Crystal	Case	Theory	Remark	Ta_Ti defect formation energy with chemical potentials from solid Ta and solid Ti [eV]	Segregation energy relative to the equivalent site 4.6 Å below the surface (negative if this site is favored) [eV]
one Ta atom replacing an Ti atom in the topmost plane of the C54-TiSi₂(131) surface terminated by both Si and Ti	shortest axis a, longest axis c	BEEF-vdW on rescaled rev-vdW-DF2 geometries	the same calculation in rev-vdW-DF2 missed its lab check on pure metals	0.84	0.67